Simulation summary

crystal & case & method & result \\
\hline
NiSi(010) slab with one F atom substituted at the Si site 5.0 Å below its Ni/Si-terminated surface & axes chosen so that b < a < c & rev-vdW-DF2 & Δz of F from the topmost clean-surface atoms (positive outward) -5.00 Å; off-centre displacement of the fluorine atom 0.39 Å; minimum F–Ni interatomic distance 2.08 Å; QTAIM charge of F -0.73 e; maximal displacement magnitude among host atoms 0.10 Å \\
F in place of one N atom 4.8 Å below the N-terminated ε-TaN(10-11) surface & - & rev-vdW-DF2 & Δz of F from the topmost clean-surface atoms (positive outward) -4.78 Å; off-centre displacement of the fluorine atom 0.06 Å; minimum F–Ta interatomic distance 2.11 Å; QTAIM charge of F -0.85 e; maximal displacement magnitude among host atoms 0.14 Å \\